Computed values

r²SCAN+rVV10 run on a free-standing (100) film of 12 cation layers cut from α-PbO2-type (Pbcn) GeO2, indexed on a 4.3 × 5.3 × 4.8 Å cell, bare (remark: not checked against measurements; the k-mesh can miss a band edge) finished: EA (bulk band edge, mean of both faces) = 6.46 eV
DFT-r2SCAN run on PbSe in Fm-3m, (111) surface, 17.8 Å slab, relaxed in the 1×1 cell, cut between atomic planes 1.78 Å apart, with Se outermost on one side and Pb on the other, on the side cut with Se outermost, for the Pb atom 1.37 Å below the outermost atom (remark: may depend on the slab's thickness) finished: z − z_bulk (z along the outward surface normal) = 0.66 Å, displacement parallel to the surface from the ideal bulk site = 0.00 Å, QTAIM atomic charge = 0.90 e, minimum Pb-Se distance = 2.872 Å